{"compound": "FeRh2Pt9", "space_group": "#123", "method": "r2SCAN", "iron electric field gradient (Vzz) [×10²¹ V/m²]": -0.42, "ηQ(Fe)": 0.00}
{"compound": "Rb8Br5Cl3", "space_group": "R-3m", "method": "r2SCAN+rVV10", "chlorine electric field gradient (Vzz) [×10²¹ V/m²]": 0.28, "ηQ(Cl)": 0.94, "absolute value of the nuclear quadrupole coupling constant of chlorine [MHz]": 0.543, "position of the highest-frequency peak in the chlorine NQR spectrum [MHz]": 0.309}
{"compound": "Ag3HBr4", "space_group": "#4", "method": "r2SCAN+rVV10", "hydrogen electric field gradient (Vzz) [×10²¹ V/m²]": 1.22, "ηQ(H)": 0.06, "absolute value of the nuclear quadrupole coupling constant of hydrogen [MHz]": 0.084, "position of the highest-frequency peak in the hydrogen NQR spectrum [MHz]": 0.065}
{"compound": "Sr2PdCuIn4", "space_group": "#38", "method": "r2SCAN", "palladium electric field gradient (Vzz) [×10²¹ V/m²]": 5.11, "ηQ(Pd)": 0.39, "absolute value of the nuclear quadrupole coupling constant of palladium [MHz]": 81.5, "position of the highest-frequency peak in the palladium NQR spectrum [MHz]": 23.8, "copper electric field gradient (Vzz) [×10²¹ V/m²]": -1.57, "ηQ(Cu)": 0.62}
{"compound": "ZrTa6C3S6", "space_group": "#12", "method": "r2SCAN", "zirconium electric field gradient (Vzz) [×10²¹ V/m²]": -6.61, "ηQ(Zr)": 0.06, "absolute value of the nuclear quadrupole coupling constant of zirconium [MHz]": 28.1, "position of the highest-frequency peak in the zirconium NQR spectrum [MHz]": 8.43}
{"compound": "Y3Ga2Sn2", "space_group": "Immm", "method": "r2SCAN", "gallium electric field gradient (Vzz) [×10²¹ V/m²]": 3.71, "ηQ(Ga)": 0.42, "absolute value of the nuclear quadrupole coupling constant of gallium [MHz]": 15.3, "position of the highest-frequency peak in the gallium NQR spectrum [MHz]": 7.88, "tin electric field gradient (Vzz) [×10²¹ V/m²]": -9.97, "ηQ(Sn)": 0.29}
{"compound": "DyMoC2", "space_group": "#62", "method": "r2SCAN", "molybdenum electric field gradient (Vzz) [×10²¹ V/m²]": 6.86, "ηQ(Mo)": 0.81, "absolute value of the nuclear quadrupole coupling constant of molybdenum [MHz]": 3.65, "position of the highest-frequency peak in the molybdenum NQR spectrum [MHz]": 0.996}
{"compound": "TiGeO4", "space_group": "P21/c", "method": "r2SCAN", "titanium electric field gradient (Vzz) [×10²¹ V/m²]": -3.35, "ηQ(Ti)": 0.96, "absolute value of the nuclear quadrupole coupling constant of titanium [MHz]": 20.0, "position of the highest-frequency peak in the titanium NQR spectrum [MHz]": 3.87, "germanium electric field gradient (Vzz) [×10²¹ V/m²]": -2.38, "ηQ(Ge)": 0.33}